First-principles data

formula  symmetry  case  method  remark  result
Ca3Zr2O7  Cmcm  (001) surface  r2SCAN meta-GGA  may be polar  γ_surf 2.9 J m-2
InGa2As3  Cc, no. 9  (010) surface  r²SCAN+rVV10  -  γ_surf 0.8 J m-2
ScMg2Al  Pmmm  -  r2SCAN meta-GGA  -  average volume per atom 21 A^3/atom
Tl2SrO4  Pnma, no. 62  -  the study of doping limits (r²SCAN, against HSE06's band edges)  -  E_CBM − E_pin for n-type doping -1.09 eV; p-type dopability limit above the valence band edge 1.06 eV
Gd7Ti8O26  P1, no. 1  -  r²SCAN+U  -  mass density 5.90 g/cc; E_compound − E_competing phases 74 meV per atom
β-MgAgSb  -  (110) surface  r2SCAN meta-GGA  -  WF 4.2 eV
NaGaGe2O6  C2/c, no. 15  -  HSE06 hybrid DFT  -  formation enthalpy -1.8 eV atom⁻¹
NbSn  Pnma  -  r2SCAN meta-GGA  -  average volume per atom 22 A^3/atom
Y3Ni4Ge4  Immm  -  r2SCAN meta-GGA  -  bulk modulus B 118 GPa
Na2In2SiS6  Cc  (010) surface  r2SCAN meta-GGA  -  ionization potential 5.2 eV
Ni5Ir  C2/m, no. 12  -  r2SCAN meta-GGA  -  average volume per atom 11 A^3/atom
Mg3ZnS4  P-43m, no. 215  -  r2SCAN meta-GGA  -  formation enthalpy -1.5 eV atom⁻¹